hydroxylated monoclinic-phase HfO2 (-111), OH site density 2.3 per nm² terminal plus 2.3 per nm² bridging, reaction Cr(CO)6 → Cr(CO)5* + CO (neutral ligand's displacement), 1.31 nm² supercell / r2SCAN+rVV10 (remark: not checked against measurements; a more strongly bound state lies off this path; the barrier may be largely the molecule's release from another site) / surface reaction barrier from the adsorbed reactant, E_act 1.58 eV / overall activation energy, largest rise from any state to a later one, with desorption included 1.58 eV